DFT results

At the ωB97X-D3(BJ) level, gaseous Si(NH2)⁻ (triplet, anion of: amidosilicon) (remark: a ground state's spin is unsure; the ion is at best metastable) shows a Si–N separation of 1.829 Å.

According to B3LYP-D4/C-PCM, the first intermediate in the aqueous cleavage of the Si-N bond of Si(NH2)3-NHSi(NH2)3 (a cluster model of silicon nitride) by F⁻ (3 further explicit waters, etchant at 1 mol/L, associative path; at this point: adduct) has a Si(central)–N(leaving) bond length of 1.750 Å, a silicon–fluorine distance in the new bond of 1.820 Å and an angle θ between the newly formed bond and the bond to the leaving group (LG) of 87 °.

At the B3LYP-D4/C-PCM level, TS3 (Si–N bond cleavage, Si nitride model cluster Si(NHSiH$_3$)$_2$(OH)-NHSiH$_3$, aqueous HF$_2$⁻ etchant) (3 further explicit waters, etchant at 1 mol/L, associative path; at this point: Si-N breaks) shows a Si(central)–N(leaving) bond length of 2.543 Å and an absolute value of the imaginary frequency of 110 1/cm.

At the B3LYP-D4/C-PCM level, the first transition state in the aqueous cleavage of the Si-N bond of SiH-NH at a corner of the cage Si4(NH)6, whose other corners bear H (a cluster model of silicon nitride) by water (3 further explicit waters, in pure water, associative path; at this point: Si-O forms and H transfer) shows a Si(central)–N(leaving) bond length of 1.884 Å, an absolute value of the imaginary frequency of 140 1/cm, a r(Si–O, forming) of 2.575 Å and a ∠(incoming group···central atom–leaving group) of 74 °.

At the B3LYP-D4/C-PCM level, the third transition state in the aqueous cleavage of the Si-N bond of Si(OSiH3)2(NH2)-NHSiH3 (a cluster model of silicon oxynitride) by acid hydrolysis with H3O⁺ (3 further explicit waters, etchant at 1 mol/L, associative path; at this point: H transfer) shows a Si(central)–N(leaving) bond length of 1.802 Å and an absolute value of the imaginary frequency of 929 1/cm.

According to B3LYP-D4/C-PCM, the first transition state in the aqueous cleavage of the Si-N bond of Si(OH)3-NHSiH3 (a cluster model of silicon nitride) by HF2⁻ with NH4⁺ (3 further explicit waters, etchant at 1 mol/L, its parts already together, associative path; at this point: Si-F forms) has a Si(central)–N(leaving) bond length of 1.711 Å, an absolute value of the imaginary frequency of 121 1/cm, a r(Si–F, forming) of 2.195 Å and a ∠(incoming group···central atom–leaving group) of 81 °.

According to ωB97X-D3(BJ), the gas-phase reaction SiCl(CH3)3 + Si(NH2)(OSiH3)3 → Si(CH3)3(NH2) + SiCl(OSiH3)3 (second reactant: a molecular model of an amino group on oxide; surface modeled: silicon oxynitride) has a length of the new silicon–nitrogen bond in the first reaction product of 1.73 Å, a Mayer bond index for the Si-N bond formed in the first product of 1.15, a first product's Hirshfeld charge on silicon of 0.41 e, a distance between the newly bonded Si and Cl atoms in the second product of 2.06 Å, a Mayer bond order of the new Si-Cl bond in the second product of 1.12 and a q(Si) (Hirshfeld, reaction site, second product) of 0.57 e.

At the B3LYP-D4/C-PCM level, the reaction intermediate for cleavage of the Si–N bond in Si(OH)$_3$-N(CH$_3$)$_2$ (SiCN cluster model) by HF in aqueous solution (3 further explicit waters, etchant at 1 mol/L, associative path; at this point: adduct) shows a Si(central)–N(leaving) bond length of 1.973 Å, a silicon–fluorine distance in the new bond of 1.717 Å and an angle θ between the newly formed bond and the bond to the leaving group (LG) of 180 °.

At the B3LYP-D4/C-PCM level, the fourth intermediate in the aqueous cleavage of the Si-N bond of Si(NH2)2F-N(SiH3)2 (a cluster model of silicon nitride) by acid hydrolysis with H3O⁺ (3 further explicit waters, etchant at 1 mol/L, associative path; at this point: adduct) shows a Si(central)–N(leaving) bond length of 1.795 Å.

At the B3LYP-D4/C-PCM level, the fourth transition state in the aqueous cleavage of the Si-N bond of SiF3-NHSiH3 (a cluster model of silicon nitride) by water (helped by F⁻) (3 further explicit waters, etchant at 1 mol/L, associative path; at this point: Si-F breaks) shows a Si(central)–N(leaving) bond length of 1.953 Å and an absolute value of the imaginary frequency of 99 1/cm.

At the B3LYP-D4/C-PCM level, the fourth transition state in the aqueous cleavage of the Si-N bond of Si(NH2)3-N(CH3)SiH3 (a cluster model of SiCN) by HF2⁻ (3 further explicit waters, etchant at 1 mol/L, associative path; at this point: Si-N breaks) shows a Si(central)–N(leaving) bond length of 2.560 Å and an absolute value of the imaginary frequency of 73 1/cm.

According to B3LYP-D4/C-PCM, the third intermediate in the aqueous cleavage of the Si-N bond of Si(NH2)F2-NH2 (a cluster model of silicon nitride) by HF with H3O⁺ (3 further explicit waters, etchant at 1 mol/L, its parts already together, associative path; at this point: adduct) has a Si(central)–N(leaving) bond length of 1.878 Å.

According to B3LYP-D4/C-PCM, the first transition state for Si-N bond cleavage in the silicon nitride cluster model Si(NHSiH$_3$)$_2$(OH)-NHSiH$_3$ by HCl in water (3 further explicit waters, etchant at 1 mol/L, its parts already together, associative path; at this point: Si-Cl forms) has a Si(central)–N(leaving) bond length of 1.903 Å, an absolute value of the imaginary frequency of 57 1/cm, a r(Si–Cl, forming) of 2.702 Å and a ∠(incoming group···central atom–leaving group) of 177 °.

At the B3LYP-D4/C-PCM level, the fourth transition state in the aqueous cleavage of the Si-N bond of SiF3-N(SiH3)2 (a cluster model of silicon nitride) by water (helped by NH4⁺) (3 further explicit waters, etchant at 1 mol/L, associative path; at this point: Si-N breaks) shows a Si(central)–N(leaving) bond length of 2.341 Å and an absolute value of the imaginary frequency of 179 1/cm.

According to ωB97X-D3(BJ), the gas-phase reaction CH3C(O)OH + cyclo[NHSiH2NHSiH2] → CH3C(O)OSiH2NHSiH2NH2 (second reactant: a molecular model of a silazane ring of two Si; surface modeled: silicon nitride) (remark: a structure keeps a stray imaginary mode) has a reacting Si-N bond distance in reactant 2 of 1.73 Å, a Mayer bond index for the Si-N bond that reacts in the second reactant of 1.05 and a Hirshfeld charge of the reacting Si atom in the second reactant of 0.42 e.

At the B3LYP-D4/C-PCM level, transition state 2 of the aqueous Si(NH$_2$)$_3$-NH$_2$ + H$_2$SO$_4$ reaction (Si-N cleavage, silicon nitride cluster model) (3 further explicit waters, etchant at 1 mol/L, its parts already together, associative path; at this point: Si-N breaks) shows a Si(central)–N(leaving) bond length of 3.124 Å and an absolute value of the imaginary frequency of 81 1/cm.

At the B3LYP-D4/C-PCM level, the fourth intermediate in the aqueous cleavage of the Si-N bond of Si(NHSiH3)(NH2)2-NH2 (a cluster model of silicon nitride) by H3PO4 (3 further explicit waters, etchant at 1 mol/L, associative path; at this point: adduct) shows a Si(central)–N(leaving) bond length of 1.988 Å.

At the B3LYP-D4/C-PCM level, the third transition state in the aqueous cleavage of the Si-N bond of Si(OH)3-NH2 (a cluster model of silicon nitride) by F⁻ (1 further explicit water, etchant at 1 mol/L, associative path; at this point: H transfer) shows a Si(central)–N(leaving) bond length of 1.996 Å and an absolute value of the imaginary frequency of 431 1/cm.

At the ωB97X-D3(BJ) level, the reactant complex of the gas-phase reaction Si(CH3)3(NHSi(CH3)3) + Si(OH)(NH2)3 → Si(CH3)3(OSi(NH2)3) + Si(CH3)3(NH2) (singlet; second reactant: a molecular model of a silanol on nitride; surface modeled: silicon nitride) shows a r_Si–N (bond cleaved in the reaction) of 1.74 Å, a Mayer bond order for the silicon–nitrogen bond that undergoes cleavage in the reaction of 1.01, a r_H–O (bond cleaved in the reaction) of 0.98 Å, a Mayer bond order for the hydrogen–oxygen bond that undergoes cleavage in the reaction of 0.88, a r_Si–O (bond formed during the reaction) of 3.63 Å and a MBO of the Si–O bond that forms in the reaction of 0.03.

At the B3LYP-D4/C-PCM level, the third intermediate in the aqueous cleavage of the Si-N bond of Si(NH2)2F-NHSiH3 (a cluster model of silicon nitride) by water (3 further explicit waters, in pure water, associative path; at this point: adduct) shows a Si(central)–N(leaving) bond length of 1.956 Å, a silicon–oxygen distance in the new bond of 1.631 Å and an angle θ between the newly formed bond and the bond to the leaving group (LG) of 95 °.

According to B3LYP-D4/C-PCM, the sixth transition state in the aqueous cleavage of the Si-N bond of Si(NH2)2F-NHSiH3 (a cluster model of silicon nitride) by H3PO4 (2 further explicit waters, etchant at 1 mol/L, associative path; at this point: Si-N breaks) has a Si(central)–N(leaving) bond length of 3.224 Å and an absolute value of the imaginary frequency of 71 1/cm.

According to ωB97X-D3(BJ), the transition state of the gas-phase reaction Si(CH3)3(N(CH3)2) + Si(OCH3)(OSiH3)3 → Si(CH3)3(OSi(OSiH3)3) + N(CH3)3 (singlet path; second reactant: a molecular model of a methoxy group; surface modeled: silica) has a distance between the Si and N atoms of the bond being broken of 1.82 Å, a breaking-bond Si-N MBO of 0.76, a distance between the C and O atoms of the bond being broken of 2.00 Å, a breaking-bond C-O MBO of 0.34, a length of the developing silicon–oxygen bond of 2.47 Å and a Mayer bond order of the developing silicon–oxygen bond of 0.12.

At the B3LYP-D4/C-PCM level, the first intermediate in the aqueous cleavage of the Si-N bond of Si(OSiH3)2(NH2)-NHSiH3 (a cluster model of silicon oxynitride) by OH⁻ (3 further explicit waters, etchant at 1 mol/L, associative path; at this point: adduct) shows a Si(central)–N(leaving) bond length of 1.743 Å.

At the ωB97X-D3(BJ) level, gaseous Si(NHMe)⁻ (triplet, anion of: (methylamido)silicon) (remark: a ground state's spin is unsure; the ion is at best metastable) shows a Si–N separation of 1.811 Å.